DFT results

compound; system; functional; remark; stable charge q for EV ≤ EF ≤ EC of Si [e]
Si dangling bond (backed by three O) with P in place of the Si near the interface of SiO2 on Si(001); at a depth of 3.1 Å in amorphous SiO2 from interface 1; r2SCAN; "one site in one model; shallow levels aren't counted"; 0.00